Simulation summary

PBEsol predicts that neutral boron in an interstitial position in hexagonal Ti3Rh2In3 [P-62m, no. 189] (supercell size: 24 atoms, reference: pure elements) has an E_f of 0.9 eV.
LDA predicts that neutral antisite copper on the silver sublattice (site 2 of 3) in tetragonal Ag6Cu [I4/mmm, no. 139] (Cu-rich environment, 35 atoms per supercell) (remark: doubtful: it includes the strain energy of another functional's geometry) has an E_f of 0.7 eV.
HSE06 predicts that neutral antisite zirconium on the platinum sublattice in cubic ZrPtPdIn [F-43m, no. 216] (supercell size: 32 atoms, reference: pure elements) (remark: doubtful: it includes the strain energy of another functional's geometry) has an E_f of 2.9 eV.
vdW-DF3-opt2 gives a neutral molybdenum-site vacancy in hexagonal TiMoAlC [P63mc, no. 186] (supercell size: 32 atoms, reference: pure elements) an E_f of 3.5 eV.
r2SCAN gives the neutral niobium self-interstitial in monoclinic Y6TaNbO14 [C2/m, no. 12] (supercell size: 44 atoms, reference: pure elements) an E_f of 3.3 eV.
MACE-MPA-0 (machine-learned potential) gives neutral oxygen in an interstitial position in monoclinic Pt5Ag7 [Pm, no. 6] (Pt-rich environment, 36 atoms per supercell) an E_f of 0.8 eV.
r2SCAN predicts that a neutral Yb-on-Pt antisite in YbPtSb [F-43m] (24-atom cell, from the pure elements) (remark: doubtful) has an E_f of 2.6 eV.
PBEsol gives a neutral oxygen-site vacancy (3-fold site) in rhombohedral KLa2TaO6 [R3, no. 146] (supercell size: 30 atoms, reference: pure elements) (remark: doubtful: the cells may differ in a second way, such as a distortion that only some of them made, so their differences needn't come from the stated change) an E_f of 6.3 eV.